First-principles data

formula  symmetry  system  method  result
WSi  P213  +1.5% uniaxial strain along [111]  rMGGAC  near-Fermi-level density of states (DOS, window half-width ≈ 0.2 eV) 0.535 states/eV per atom
InCdCrBr6  No. 149  -  mTASK  electron effective mass m* 1.38 m₀